Calculated properties

Crystal & Space group & Method & Remark & Result \\
\hline
MgH₄O₂BrCl & Cm, monoclinic & MACE-MPA-0 (machine-learned potential) & doubtful & ΔEf -1.46 eV atom⁻¹ \\
LiLaYC₃O₉F & P3m1, trigonal & r2SCAN meta-GGA & doubtful: the cell and its end members may not have kept one structure & formation energy referenced to the P6̄m2 phases of LiLa₂C₃O₉F and LiY₂C₃O₉F 3.990 meV atom⁻¹ \\